When polar orthorhombic (Pca21) Hf0.5Zr0.5O2 with Y on 12.5% of the cation sites and F on 6.25% of the anion sites (stress-free, one quasi-random Hf14Zr14Y4O60F4 cell, uniform polarization reversal with the polar and spacer layers swapping roles) is calculated with HSE06 on r2SCAN+rVV10 geometries (remark: not checked against measurements), the switching barrier Eb is 71.8 meV per formula unit.

When ZrO2 (polar orthorhombic, Pca2_1) with Mg on 3.12% of cation sites and O-site vacancies of which 1.56% of O sites are compensating and 3.12% uncompensated (0 GPa, one Zr31MgO61 quasirandom supercell, spatially uniform +P to −P switching, tetragonal pathway) is calculated with DFT-PBEsol (remark: not checked against measurements), the switching barrier Eb is 41.3 meV per formula unit, the energy of the polarization-reversed state with respect to the starting state, for a fixed dopant arrangement is 17.6 meV per formula unit and the spontaneous polarization Ps (half the switched charge along c) is 50.6 μC/cm².

When Pca2₁ HfO2 with Ca on 3.12% and W on 3.12% of the cation sites (zero pressure, single Hf30CaWO64 SQS realization, lowest switching path found with all atoms free to move independently, 32 f.u.) is calculated with DFT-PBEsol (remark: not checked against measurements; its saddle is one of uniform reversal), the switching barrier Eb is 52.4 meV per formula unit.

When polar orthorhombic (Pca21) Hf0.5Zr0.5O2 with Er on 6.25% of the cation sites and compensating vacancies on 1.56% of the O sites ((111) film with εxx = εyy = 0% in the film plane, one Hf15Zr15Er2O63 SQS supercell, homogeneous reversal, former spacer layers carrying the polarization afterwards and former polar layers acting as spacers) is calculated with DFT (LDA) (remark: not checked against measurements), the switching barrier Eb is 43.1 meV per formula unit, the energy of the polarization-reversed state with respect to the starting state, for a fixed dopant arrangement is 17.0 meV per formula unit and the spontaneous polarization Ps (half the switched charge along c) is 51.4 μC/cm².

When wurtzite ZnO with Co on 16.7% of the cation sites (stress-free, one quasi-random Zn40Co8O48 cell, uniform polarization reversal through the layered hexagonal structure) is calculated with DFT-PBEsol (remark: not checked against measurements; a structure has almost no gap, so the k-mesh may be too coarse; an electronic state is unsure), the switching barrier Eb is 126.1 meV per formula unit and the energy of the polarization-reversed state with respect to the starting state, for a fixed dopant arrangement is -0.8 meV per formula unit.

When polar orthorhombic (Pca21) Hf0.5Zr0.5O2 with Y on 6.25% of the cation sites and Ta on 6.25% of the cation sites ((001) film at -2% biaxial strain, one quasi-random Hf14Zr14Y2Ta2O64 cell, uniform polarization reversal through the tetragonal structure) is calculated with r2SCAN+rVV10 (remark: not checked against measurements), the switching barrier Eb is 53.4 meV per formula unit, the energy of the polarization-reversed state with respect to the starting state, for a fixed dopant arrangement is -4.6 meV per formula unit and the spontaneous polarization Ps (half the switched charge along c) is 59.3 μC/cm².

When Hf/C co-substituted wurtzite Al0.67Sc0.33N (8.33% of cation sites Hf, 8.33% of anion sites C) (zero pressure, single Al28Sc16Hf4C4N44 SQS realization, lowest switching path found with all atoms free to move independently, 48 f.u.) is calculated with r2SCAN+rVV10 (remark: not checked against measurements), the switching barrier Eb is 48.1 meV per formula unit.

We ran HSE06 on r2SCAN+rVV10 geometries on polar orthorhombic (Pca21) HfO2 with Nd on 6.25% of the cation sites and compensating vacancies on 1.56% of the O sites ((001) epitaxial film, 0% biaxial strain, alloy modeled by one Hf30Nd2O63 SQS, polarization reversal of 32 formula units along the lowest path found without constraints) (remark: not checked against measurements) and found that its switching barrier Eb is 32.8 meV per formula unit.

When polar orthorhombic (Pca21) Hf0.5Zr0.5O2 with Lu on 6.25% of the cation sites and compensating vacancies on 1.56% of the O sites ((111) film with εxx = εyy = -2% in the film plane, one Hf15Zr15Lu2O63 SQS supercell, homogeneous reversal, former spacer layers carrying the polarization afterwards and former polar layers acting as spacers) is calculated with DFT (LDA) (remark: not checked against measurements), the switching barrier Eb is 42.0 meV per formula unit, the energy of the polarization-reversed state with respect to the starting state, for a fixed dopant arrangement is 19.0 meV per formula unit and the spontaneous polarization Ps (half the switched charge along c) is 55.9 μC/cm².

We ran DFT-r2SCAN on AlN (wurtzite), Mg content 16.7% and Hf content 16.7% of cation sites ((0001) epitaxial film, -3% biaxial strain, alloy modeled by one Al32Mg8Hf8N48 SQS, polarization reversal of 48 formula units along the lowest path found without constraints) (remark: not checked against measurements) and found that its switching barrier Eb is 66.3 meV per formula unit.

We ran DFT-PBEsol on w-ZnO with 2.08% Ce and 2.08% compensating vacancies on the cation sublattice (zero stress, one Zn46CeO48 SQS supercell, coherent switching path through the planar layered-hexagonal structure) (remark: not checked against measurements) and found that its switching barrier Eb is 118.6 meV per formula unit, its energy of the polarization-reversed state with respect to the starting state, for a fixed dopant arrangement is -0.1 meV per formula unit and its spontaneous polarization Ps (half the switched charge along c) is 88.9 μC/cm².

When polar orthorhombic (Pca21) Hf0.5Zr0.5O2 with Sc on 12.5% of the cation sites and compensating vacancies on 3.12% of the O sites ((001) epitaxial film, +2% biaxial strain, alloy modeled by one Hf14Zr14Sc4O62 SQS, polarization reversal of 32 formula units along the lowest path found without constraints) is calculated with DFT (LDA) (remark: not checked against measurements), the switching barrier Eb is 18.4 meV per formula unit.

We ran DFT (LDA) on Pca2₁ ZrO2 with an uncompensated oxygen-vacancy concentration of 3.12% of the O sublattice ((001) orientation, -2% equibiaxial strain, Zr32O62 simulation cell, homogeneous switching through the tetragonal (T) phase) (remark: not checked against measurements) and found that its switching barrier Eb is 38.6 meV per formula unit, its energy of the polarization-reversed state with respect to the starting state, for a fixed dopant arrangement is 0.2 meV per formula unit and its spontaneous polarization Ps (half the switched charge along c) is 63.6 μC/cm².

When Pca2₁ HfO2 with La on 6.25% and Nb on 6.25% of the cation sites ((001) film with εxx = εyy = -2% in the film plane, one Hf28La2Nb2O64 SQS supercell, homogeneous reversal, former spacer layers carrying the polarization afterwards and former polar layers acting as spacers) is calculated with DFT-PBEsol (remark: not checked against measurements), the switching barrier Eb is 55.8 meV per formula unit, the energy of the polarization-reversed state with respect to the starting state, for a fixed dopant arrangement is -2.7 meV per formula unit and the spontaneous polarization Ps (half the switched charge along c) is 58.1 μC/cm².

We ran DFT-PBEsol on Pca2₁ Hf0.5Zr0.5O2 with Ba on 6.25% and Nb on 12.5% of the cation sites (zero pressure, single Hf13Zr13Nb4Ba2O64 SQS realization, lowest switching path found with all atoms free to move independently, 32 f.u.) (remark: not checked against measurements; the saddle is unconfirmed) and found that its switching barrier Eb is 10.9 meV per formula unit.

When Sn-substituted Pca2₁ Hf0.5Zr0.5O2, 6.25% of cation sites ((001)-oriented film at -2% epitaxial strain, biaxial, one Hf15Zr15Sn2O64 special quasirandom structure, uniform switching through the Pbcm phase, oxygen ions passing through the cation planes) is calculated with r2SCAN+rVV10 (remark: not checked against measurements), the switching barrier Eb is 140.7 meV per formula unit, the energy of the polarization-reversed state with respect to the starting state, for a fixed dopant arrangement is 0.6 meV per formula unit and the spontaneous polarization Ps (half the switched charge along c) is 66.7 μC/cm².

We ran r2SCAN+rVV10 on polar orthorhombic (Pca21) HfO2 with Gd on 6.25% of the cation sites and compensating vacancies on 1.56% of the O sites ((111) epitaxial film, -1% biaxial strain, alloy modeled by one Hf30Gd2O63 SQS, polarization reversal of 32 formula units along the lowest path found without constraints) (remark: not checked against measurements) and found that its switching barrier Eb is 42.3 meV per formula unit.

When polar orthorhombic (Pca21) ZrO2 with Nd on 6.25% of the cation sites and compensating vacancies on 1.56% of the O sites ((111)-oriented film at +2% epitaxial strain, biaxial, one Zr30Nd2O63 special quasirandom structure, uniform switching through the Pbcm phase, oxygen ions passing through the cation planes) is calculated with DFT-PBEsol (remark: not checked against measurements), the switching barrier Eb is 139.4 meV per formula unit, the energy of the polarization-reversed state with respect to the starting state, for a fixed dopant arrangement is -1.7 meV per formula unit and the spontaneous polarization Ps (half the switched charge along c) is 70.4 μC/cm².

When polar orthorhombic (Pca21) Hf0.5Zr0.5O2 with Be on 3.12% of the cation sites and compensating vacancies on 1.56% of the O sites ((111) film with εxx = εyy = +2% in the film plane, one Zr16Hf15BeO63 SQS supercell, homogeneous reversal, former spacer layers carrying the polarization afterwards and former polar layers acting as spacers) is calculated with HSE06 on r2SCAN+rVV10 geometries (remark: not checked against measurements; may be too low, as this method's own top may lie elsewhere; another path to the same state is lower), the switching barrier Eb is 38.8 meV per formula unit.

When Ce-substituted Pca2₁ Hf0.5Zr0.5O2, 12.5% of cation sites ((001) film with εxx = εyy = -2% in the film plane, one Hf14Zr14Ce4O64 SQS supercell, all polar units switched together via the tetragonal phase) is calculated with DFT-r2SCAN (remark: not checked against measurements), the switching barrier Eb is 41.1 meV per formula unit, the energy of the polarization-reversed state with respect to the starting state, for a fixed dopant arrangement is 4.7 meV per formula unit and the spontaneous polarization Ps (half the switched charge along c) is 52.2 μC/cm².

When Pca2₁ ZrO2 with Mg on 6.25% and Nb on 12.5% of the cation sites (zero pressure, single Zr26Nb4Mg2O64 SQS realization, lowest switching path found with all atoms free to move independently, 32 f.u.) is calculated with r2SCAN+rVV10 (remark: not checked against measurements), the switching barrier Eb is 26.9 meV per formula unit.

We ran DFT-PBEsol on polar orthorhombic (Pca21) ZrO2 with Er on 6.25% of the cation sites and compensating vacancies on 1.56% of the O sites ((001) epitaxial film, 0% biaxial strain, alloy modeled by one Zr30Er2O63 SQS, polarization reversal of 32 formula units along the lowest path found without constraints) (remark: not checked against measurements) and found that its switching barrier Eb is 27.7 meV per formula unit.

When Pca2₁ Hf0.5Zr0.5O2 with Ca on 6.25% and Ta on 12.5% of the cation sites (zero stress, single Hf13Zr13Ta4Ca2O64 SQS cell, homogeneous polarization switching with polar and spacer layers interchanged) is calculated with DFT-r2SCAN (remark: not checked against measurements), the switching barrier Eb is 47.7 meV per formula unit, the energy of the polarization-reversed state with respect to the starting state, for a fixed dopant arrangement is 4.8 meV per formula unit and the spontaneous polarization Ps (half the switched charge along c) is 51.0 μC/cm².

We ran DFT-PBEsol on BeO (wurtzite), Zn content 41.7% of cation sites (zero pressure, single Be28Zn20O48 SQS realization, lowest switching path found with all atoms free to move independently, 48 f.u.) (remark: not checked against measurements) and found that its switching barrier Eb is 48.4 meV per formula unit.